Calculated properties

Hf₃Cu₅ in P4/mmm by DFT (r2SCAN) → plasma energy 2.45 eV, rms band velocity at the Fermi level 3.00 ×10⁵ m/s, product of electrical resistivity ρ and carrier mean free path λ 27.7 ×10⁻¹⁶ Ω m², minimum plasma frequency 1.64 eV, maximum plasma frequency 2.77 eV, resistivity–mean free path product along the best axis 22.8 ×10⁻¹⁶ Ω m²
Al2SiO in I-42d by DFT (r2SCAN) → plasma energy 1.24 eV, rms band velocity at the Fermi level 4.07 ×10⁵ m/s, product of electrical resistivity ρ and carrier mean free path λ 137 ×10⁻¹⁶ Ω m², minimum plasma frequency 1.14 eV, maximum plasma frequency 1.29 eV, resistivity–mean free path product along the best axis 125 ×10⁻¹⁶ Ω m²
Sr₂Cu₄Ge₃Sb in P4̄m2 by DFT (r2SCAN) → plasma energy 4.45 eV, rms band velocity at the Fermi level 6.17 ×10⁵ m/s, product of electrical resistivity ρ and carrier mean free path λ 15.9 ×10⁻¹⁶ Ω m², minimum plasma frequency 3.74 eV, maximum plasma frequency 4.77 eV, resistivity–mean free path product along the best axis 13.8 ×10⁻¹⁶ Ω m²
Y3Ni6Ga2 in Im-3m by DFT (r2SCAN) → plasma energy 2.15 eV, rms band velocity at the Fermi level 2.08 ×10⁵ m/s, product of electrical resistivity ρ and carrier mean free path λ 25.7 ×10⁻¹⁶ Ω m²
Sr₂PtAuAl₄ in Amm2 by DFT (r2SCAN) → plasma energy 4.39 eV, rms band velocity at the Fermi level 6.20 ×10⁵ m/s, product of electrical resistivity ρ and carrier mean free path λ 16.8 ×10⁻¹⁶ Ω m², minimum plasma frequency 3.61 eV, maximum plasma frequency 4.99 eV, resistivity–mean free path product along the best axis 14.2 ×10⁻¹⁶ Ω m²
SrSc₂Ir₉ in R3̄m by DFT (r2SCAN) → plasma energy 3.12 eV, rms band velocity at the Fermi level 2.50 ×10⁵ m/s, product of electrical resistivity ρ and carrier mean free path λ 13.8 ×10⁻¹⁶ Ω m², minimum plasma frequency 3.08 eV, maximum plasma frequency 3.13 eV, resistivity–mean free path product along the best axis 13.6 ×10⁻¹⁶ Ω m²
Rh₂IrO₆ in P4₂/mnm by DFT (r2SCAN) → plasma energy 2.53 eV, rms band velocity at the Fermi level 2.43 ×10⁵ m/s, product of electrical resistivity ρ and carrier mean free path λ 20.1 ×10⁻¹⁶ Ω m², minimum plasma frequency 1.75 eV, maximum plasma frequency 2.84 eV, resistivity–mean free path product along the best axis 16.5 ×10⁻¹⁶ Ω m²
YMg₃Rh₈ in R3m by DFT (r2SCAN) → plasma energy 4.69 eV, rms band velocity at the Fermi level 4.26 ×10⁵ m/s, product of electrical resistivity ρ and carrier mean free path λ 10.2 ×10⁻¹⁶ Ω m², minimum plasma frequency 4.48 eV, maximum plasma frequency 4.80 eV, resistivity–mean free path product along the best axis 9.87 ×10⁻¹⁶ Ω m²
Zr₂Ir₃In₂ in R3̄m by DFT (r2SCAN) → plasma energy 3.69 eV, rms band velocity at the Fermi level 6.02 ×10⁵ m/s, product of electrical resistivity ρ and carrier mean free path λ 22.5 ×10⁻¹⁶ Ω m², minimum plasma frequency 3.46 eV, maximum plasma frequency 4.12 eV, resistivity–mean free path product along the best axis 18.4 ×10⁻¹⁶ Ω m²
Mg₂PtAg in Fm3̄m by DFT (r2SCAN) → plasma energy 7.77 eV, rms band velocity at the Fermi level 11.3 ×10⁵ m/s, product of electrical resistivity ρ and carrier mean free path λ 9.37 ×10⁻¹⁶ Ω m²
MnPt3Al2 in Imma by DFT (r2SCAN) → plasma energy 3.89 eV, rms band velocity at the Fermi level 5.38 ×10⁵ m/s, product of electrical resistivity ρ and carrier mean free path λ 19.4 ×10⁻¹⁶ Ω m², minimum plasma frequency 3.09 eV, maximum plasma frequency 4.38 eV, resistivity–mean free path product along the best axis 15.8 ×10⁻¹⁶ Ω m²
1T-VS₂ in P3̄m1 by r²SCAN+rVV10 → plasma energy 0.58 eV, rms band velocity at the Fermi level 1.72 ×10⁵ m/s, product of electrical resistivity ρ and carrier mean free path λ 340 ×10⁻¹⁶ Ω m², minimum plasma frequency 0.29 eV, maximum plasma frequency 0.68 eV, resistivity–mean free path product along the best axis 257 ×10⁻¹⁶ Ω m²
Ag₂AsO₄ in Fddd by DFT (r2SCAN) → plasma energy 1.22 eV, rms band velocity at the Fermi level 1.67 ×10⁵ m/s, product of electrical resistivity ρ and carrier mean free path λ 60.9 ×10⁻¹⁶ Ω m², minimum plasma frequency 0.62 eV, maximum plasma frequency 1.61 eV, resistivity–mean free path product along the best axis 38.5 ×10⁻¹⁶ Ω m²
Mn₂MoGa in P4/mmm by DFT (r2SCAN) → plasma energy 3.76 eV, rms band velocity at the Fermi level 3.58 ×10⁵ m/s, product of electrical resistivity ρ and carrier mean free path λ 14.0 ×10⁻¹⁶ Ω m², minimum plasma frequency 3.65 eV, maximum plasma frequency 3.97 eV, resistivity–mean free path product along the best axis 13.6 ×10⁻¹⁶ Ω m²
Cu₃MgFe₄O₁₂ in Im3̄ by r²SCAN+U → plasma energy 1.01 eV, rms band velocity at the Fermi level 2.22 ×10⁵ m/s, product of electrical resistivity ρ and carrier mean free path λ 109 ×10⁻¹⁶ Ω m², spin polarization P of the electric current 100 %
La₂Mg₃Pd₂ in C2/m by DFT (r2SCAN) → plasma energy 3.39 eV, rms band velocity at the Fermi level 4.19 ×10⁵ m/s, product of electrical resistivity ρ and carrier mean free path λ 19.4 ×10⁻¹⁶ Ω m², minimum plasma frequency 2.45 eV, maximum plasma frequency 4.15 eV, resistivity–mean free path product along the best axis 13.9 ×10⁻¹⁶ Ω m²
FeAu5 in C2/m by DFT (r2SCAN) → plasma energy 4.20 eV, rms band velocity at the Fermi level 5.31 ×10⁵ m/s, product of electrical resistivity ρ and carrier mean free path λ 16.7 ×10⁻¹⁶ Ω m², minimum plasma frequency 3.93 eV, maximum plasma frequency 4.45 eV, resistivity–mean free path product along the best axis 15.9 ×10⁻¹⁶ Ω m²
Y₂Ru₂Ga₂C in C2/m by DFT (r2SCAN) → plasma energy 3.32 eV, rms band velocity at the Fermi level 4.41 ×10⁵ m/s, product of electrical resistivity ρ and carrier mean free path λ 20.9 ×10⁻¹⁶ Ω m², minimum plasma frequency 2.12 eV, maximum plasma frequency 4.26 eV, resistivity–mean free path product along the best axis 13.4 ×10⁻¹⁶ Ω m²
Ru₂FeSi in P4/mmm by DFT (r2SCAN) → plasma energy 4.91 eV, rms band velocity at the Fermi level 5.74 ×10⁵ m/s, product of electrical resistivity ρ and carrier mean free path λ 13.2 ×10⁻¹⁶ Ω m², minimum plasma frequency 2.32 eV, maximum plasma frequency 5.79 eV, resistivity–mean free path product along the best axis 9.53 ×10⁻¹⁶ Ω m²
NbPt₄ in Imma by DFT (r2SCAN) → plasma energy 3.23 eV, rms band velocity at the Fermi level 4.07 ×10⁵ m/s, product of electrical resistivity ρ and carrier mean free path λ 21.2 ×10⁻¹⁶ Ω m², minimum plasma frequency 2.78 eV, maximum plasma frequency 3.73 eV, resistivity–mean free path product along the best axis 18.9 ×10⁻¹⁶ Ω m²
In3Ga in Pmmn by DFT (r2SCAN) → plasma energy 7.46 eV, rms band velocity at the Fermi level 11.5 ×10⁵ m/s, product of electrical resistivity ρ and carrier mean free path λ 10.6 ×10⁻¹⁶ Ω m², minimum plasma frequency 6.57 eV, maximum plasma frequency 8.10 eV, resistivity–mean free path product along the best axis 9.43 ×10⁻¹⁶ Ω m²
D019 La₃Al by DFT (r2SCAN) → plasma energy 3.53 eV, rms band velocity at the Fermi level 3.60 ×10⁵ m/s, product of electrical resistivity ρ and carrier mean free path λ 15.1 ×10⁻¹⁶ Ω m², minimum plasma frequency 2.96 eV, maximum plasma frequency 3.78 eV, resistivity–mean free path product along the best axis 13.2 ×10⁻¹⁶ Ω m²
SrNiSn3 in I4mm by DFT (r2SCAN) → plasma energy 4.21 eV, rms band velocity at the Fermi level 6.90 ×10⁵ m/s, product of electrical resistivity ρ and carrier mean free path λ 20.3 ×10⁻¹⁶ Ω m², minimum plasma frequency 3.78 eV, maximum plasma frequency 4.41 eV, resistivity–mean free path product along the best axis 19.2 ×10⁻¹⁶ Ω m²
UNpGa in P1̄ by DFT (r2SCAN) → plasma energy 2.00 eV, rms band velocity at the Fermi level 1.61 ×10⁵ m/s, product of electrical resistivity ρ and carrier mean free path λ 21.7 ×10⁻¹⁶ Ω m², minimum plasma frequency 1.59 eV, maximum plasma frequency 2.39 eV, resistivity–mean free path product along the best axis 16.1 ×10⁻¹⁶ Ω m²